DFT results

formula & case & theory & remark & E(0/-1) − E_V, with E_V of amorphous SiO2 [eV] & thermodynamic transition level (0/-1), energy below the conduction band minimum of amorphous SiO2 [eV] \\
\hline
SiO2 on Si(111) & Si dangling bond (backed by three Si, a centre of the Pb family) near the interface, 0.8 Å into the Si from interface 2 & HSE06 & one site in one model; this method failed its lab check & 4.61 & 2.87 \\